First-principles data

We ran PET-OMat-S (machine-learned potential) on Ca₆N₂PSb (No. 123) and found that its heat of formation is -1.08 eV per atom.

We ran PBE+D3(BJ) on MoReS₂Te₂ (No. 156) and found that its heat of formation is -0.35 eV per atom.